DFT results

c-indium oxide, defect pair of hydrogen in an interstitial position and fluorine in an interstitial position, charge 0, C1 symmetry, atom: the defect's H, with 1 O as neighbours
functional: DFT-r2SCAN
H···A distance (A = nearest acceptor faced by O–H, here O): 1.91 angstrom
oxygen–oxygen distance from the donor to the closest acceptor that its O–H bond points towards: 2.64 angstrom
O–H···O bond angle for the closest acceptor that O–H points towards: 129 °

hexagonal La2O3 (P-3m1), N on O's site next to interstitial H, charge 0, at a 6-fold site of O, C3v symmetry
functional: PBEsol at r2SCAN's lattice
H...O separation between the hydrogen of the defect and the closest acceptor it points towards: 2.555 angstrom
nitrogen–hydrogen bond distance in the defect center: 1.036 angstrom

alpha-quartz silica, defect pair of hydrogen in an interstitial position and a nitrogen dopant on an oxygen site, charge +1, C1 symmetry
functional: PBEsol at r2SCAN's lattice
H...O separation between the hydrogen of the defect and the closest acceptor it points towards: 2.236 angstrom
nitrogen–hydrogen bond distance in the defect center: 1.042 angstrom

tetragonal hafnium silicate (I4₁/amd), defect pair of hydrogen in an interstitial position and a titanium dopant on a hafnium site, charge +1, C1 symmetry, atom: the defect's H, with 1 O as neighbours
functional: DFT-r2SCAN
H···A distance (A = nearest acceptor faced by O–H, here O): 2.02 angstrom
oxygen–oxygen distance from the donor to the closest acceptor that its O–H bond points towards: 2.96 angstrom
O–H···O bond angle for the closest acceptor that O–H points towards: 159 °

monoclinic hafnium oxide, defect pair of nitrogen in an interstitial position and hydrogen in an interstitial position, charge +2, C1 symmetry
functional: DFT-r2SCAN
remark: the structure may be metastable in r2SCAN
H...O separation between the hydrogen of the defect and the closest acceptor it points towards: 2.043 angstrom
nitrogen–hydrogen bond distance in the defect center: 1.031 angstrom
total spin moment m_spin: 0 Bohr magnetons

monoclinic gallium oxide, defect pair of hydrogen in an interstitial position and a beryllium dopant on a gallium site, charge +1, at a 4-fold site of Ga, C1 symmetry, atom: the defect's H, with 1 O as neighbours
functional: DFT-r2SCAN
H···A distance (A = nearest acceptor faced by O–H, here O): 2.18 angstrom
oxygen–oxygen distance from the donor to the closest acceptor that its O–H bond points towards: 2.99 angstrom
O–H···O bond angle for the closest acceptor that O–H points towards: 140 °

zinc oxide, defect pair of hydrogen in an interstitial position and a nitrogen dopant on an oxygen site, charge 0, Cs symmetry
functional: RPBE at r2SCAN's lattice
H...O separation between the hydrogen of the defect and the closest acceptor it points towards: 2.296 angstrom
nitrogen–hydrogen bond distance in the defect center: 1.033 angstrom

anatase TiO2 (I41/amd), N on O's site next to interstitial H, charge 0, Cs symmetry, atom: the defect's H, with 1 N as neighbours
functional: DFT-r2SCAN
H···O distance to the nearest acceptor that the N–H bond points toward: 2.19 angstrom
N···O distance to the nearest acceptor that the N–H bond points toward: 2.67 angstrom
∠N–H···O (nearest acceptor faced by N–H): 106 °

monoclinic ZrO2 (P21/c), Sr on Zr's site next to interstitial H, charge -1, C1 symmetry, atom: the defect's H, with 1 O and 2 Zr as neighbours
functional: DFT-r2SCAN
remark: the structure may be metastable in r2SCAN
H···A distance (A = nearest acceptor faced by O–H, here O): 1.8 angstrom
oxygen–oxygen distance from the donor to the closest acceptor that its O–H bond points towards: 2.55 angstrom
O–H···O bond angle for the closest acceptor that O–H points towards: 131 °